First-principles data

the Fe3Mn2Ni2Pd3 (110) surface [#99] (3.8 Å thin film) was studied in DFT-HSE06 (remark: not the ground state), where its density of states N(E) averaged over approximately E_F ± 0.2 eV equals 0.279 states/eV per atom, its spin polarization around the Fermi energy equals -40.53 % and its largest local magnetic moment (spin contribution) equals 4.518 μ_B.